tetragonal SrTiO3(001) with a SrO top layer, originally bare, after O-to-Br substitution of 2.5 O per nm² at 2 Br per replaced O, 1.21 nm² supercell / r²SCAN+rVV10 (remark: a rebuilt layer, which a real surface needn't reach; from a provisional projection) / mean ICOHP of Br–Ti pairs for added Br bonded to 4 Sr and 1 Ti: -0.86 eV / average Br–Ti bond order (ICOBI) for added Br coordinated to 4 Sr and 1 Ti: 0.15 / mean Br-Sr ICOHP for added Br bonded to 4 Sr and 1 Ti: -0.73 eV / ⟨ICOBI⟩_Br–Sr bond order for added Br with 4 Sr and 1 Ti neighbours: 0.10